First-principles data

## ruthenium impurity at the CSL Σ9 (114)[1-10] symmetric tilt boundary in fcc iridium, one solute atom per 1.25 nm²
r2SCAN results
remark: this method missed its lab check
segregation energy from a substitutional site in bulk Ir (negative if bound) (most stable site): 0.00 eV